First-principles data

compound; symmetry; system; theory; workfunction [eV]
YOs2Si2; I4/mmm; (100) surface plane, film thickness 4.1 Å; r2SCAN+SOC; 4.51